Simulation summary

* KSr2PuBr8 (P2/m, No. 10): r2SCAN+U average volume of potassium atoms by Bader partitioning 21.9 Å³, average volume of strontium atoms by Bader partitioning 20.3 Å³, average volume of plutonium atoms by Bader partitioning 21.8 Å³, average volume of bromine atoms by Bader partitioning 45.0 Å³
* FrK2PtO2 (Pnnm, No. 58): r2SCAN average volume of francium atoms by Bader partitioning 40.4 Å³, average volume of potassium atoms by Bader partitioning 20.4 Å³, average volume of platinum atoms by Bader partitioning 34.0 Å³, average volume of oxygen atoms by Bader partitioning 17.6 Å³